{"compound": "Fe3Si", "space_group": "Fm-3m", "system": "(110) surface, 7.9 Å film", "method": "PBE", "density of states within about 0.2 eV of the Fermi level [states/eV per atom]": 0.916, "spin polarisation near the Fermi level [%]": -32.94, "largest spin moment on one atom [μB]": 2.613}
{"compound": "hcp Au (0001)", "space_group": "P6_3/mmc", "system": "12.2 Å film", "method": "LDA", "density of states within about 0.2 eV of the Fermi level [states/eV per atom]": 0.324}
{"compound": "MnBi", "space_group": "P63/mmc", "system": "(11-20) surface, 6.3 Å film", "method": "LDA", "density of states within about 0.2 eV of the Fermi level [states/eV per atom]": 0.656, "spin polarisation near the Fermi level [%]": -4.94, "largest spin moment on one atom [μB]": 3.547}
{"compound": "W3GeSi5 (0 1 0)", "space_group": "Fmm2", "system": "6.8 Å film", "method": "r2SCAN+SOC", "density of states within about 0.2 eV of the Fermi level [states/eV per atom]": 0.608}
{"compound": "Ta5VC6 (1 0 0)", "space_group": "C2/m", "system": "13.2 Å film", "method": "PBE", "density of states within about 0.2 eV of the Fermi level [states/eV per atom]": 0.300}
{"compound": "Heusler ZrCu2Al", "space_group": "Fm-3m", "method": "PBE", "density of states within about 0.2 eV of the Fermi level [states/eV per atom]": 0.310, "mean Fermi velocity [10⁵ m/s]": 7.190}
{"compound": "C54 TiGe2 (0 1 0)", "system": "8.5 Å film", "method": "LDA", "density of states within about 0.2 eV of the Fermi level [states/eV per atom]": 0.545}
{"compound": "dhcp Al (0001)", "space_group": "P6_3/mmc", "system": "11.7 Å film", "method": "PBE", "density of states within about 0.2 eV of the Fermi level [states/eV per atom]": 0.439}
{"compound": "WMo", "space_group": "Cmme", "system": "(110) surface, 9.0 Å film", "method": "PBE+rVV10L", "density of states within about 0.2 eV of the Fermi level [states/eV per atom]": 0.816}
{"compound": "Zr2CSn MAX phase", "space_group": "P6_3/mmc", "method": "PBE", "density of states within about 0.2 eV of the Fermi level [states/eV per atom]": 0.378}
{"compound": "B2 RuTi", "space_group": "Pm-3m", "method": "PBE", "density of states within about 0.2 eV of the Fermi level [states/eV per atom]": 0.272, "mean Fermi velocity [10⁵ m/s]": 6.329}
{"compound": "Si3C (11-20)", "space_group": "R3m", "system": "6.6 Å film", "method": "PBEsol", "density of states within about 0.2 eV of the Fermi level [states/eV per atom]": 0.342}
{"compound": "δ-WN (11-20)", "system": "8.6 Å film", "method": "LDA", "density of states within about 0.2 eV of the Fermi level [states/eV per atom]": 0.560}
{"compound": "β-CoAl (1 1 0)", "system": "8.0 Å film", "method": "PBEsol", "density of states within about 0.2 eV of the Fermi level [states/eV per atom]": 0.736}
{"compound": "Ti3MoN2", "space_group": "Imm2", "method": "PBE", "density of states within about 0.2 eV of the Fermi level [states/eV per atom]": 0.698}
{"compound": "CuSnO2", "space_group": "P4mm", "system": "two-dimensional crystal, 3 layers", "method": "LDA", "remark": "doubtful", "density of states within about 0.2 eV of the Fermi level [states/eV per atom]": 0.485}
{"compound": "Bh CoPt (11-20)", "space_group": "P-6m2", "system": "5.4 Å film", "method": "PBEsol", "density of states within about 0.2 eV of the Fermi level [states/eV per atom]": 1.469, "spin polarisation near the Fermi level [%]": -72.63, "largest spin moment on one atom [μB]": 2.005}
{"compound": "Co", "space_group": "Fm-3m", "system": "(111) surface, 6.1 Å film", "method": "RPBE", "density of states within about 0.2 eV of the Fermi level [states/eV per atom]": 1.273, "spin polarisation near the Fermi level [%]": -76.95, "largest spin moment on one atom [μB]": 1.844}
{"compound": "PtNiGeSi", "space_group": "Pmn21", "system": "(100) surface, 3.5 Å film", "method": "PBEsol", "density of states within about 0.2 eV of the Fermi level [states/eV per atom]": 0.633}
{"compound": "HfNbC2 (1 1 0)", "space_group": "P4/mmm", "system": "9.1 Å film", "method": "PBE", "density of states within about 0.2 eV of the Fermi level [states/eV per atom]": 0.236}
{"compound": "PdNiGeSi (0 1 0)", "space_group": "Pmc2_1", "system": "6.1 Å film", "method": "PBE", "density of states within about 0.2 eV of the Fermi level [states/eV per atom]": 0.537}
{"compound": "Pt2SSeTe2", "space_group": "P3m1", "method": "PBEsol", "density of states within about 0.2 eV of the Fermi level [states/eV per atom]": 0.296, "shear modulus (Hill average) [GPa]": 42.04, "Young's modulus (Hill average) [GPa]": 105.7, "elastic constant C11 [GPa]": 181.8, "elastic constant C12 [GPa]": 63.46, "elastic constant C13 [GPa]": 44.56}
{"compound": "Ga2CO", "space_group": "R3m", "method": "PBEsol", "density of states within about 0.2 eV of the Fermi level [states/eV per atom]": 0.126, "shear modulus (Hill average) [GPa]": 59.01, "Young's modulus (Hill average) [GPa]": 155.7, "elastic constant C11 [GPa]": 255.2, "elastic constant C12 [GPa]": 136.4, "elastic constant C13 [GPa]": 70.50}
{"compound": "In", "system": "film with its surfaces parallel to the (10-11) planes, about 12 Å thick, with Sn for the outermost In", "method": "r2SCAN+rVV10", "density of states within about 0.2 eV of the Fermi level [states/eV per atom]": 0.427}